| formula | case | method | remark | excess s-electron population in the atomic sphere over that of the same atom in the absence of the defect |
|---|---|---|---|---|
| a-InGaZnO4 obtained at a quenching rate of 270 K ps⁻¹ | In atom (with a share of the trapped electrons; neighbours O at 2.15, 2.25, 2.31 and 2.47 Å; nearest metal In at 3.02 Å; 2.59 Å from the defect) at interstitial H (charge -1; as a hydroxyl; nearest metals Zn at 2.3 Å, In at 2.5 Å, In at 2.6 Å, In at 2.7 Å and In at 2.9 Å) | r2SCAN meta-GGA | a learned potential made the glass; metals trap two of the electrons, and in HSE06 such forms are almost never as stable as charge +1 | 0.19 |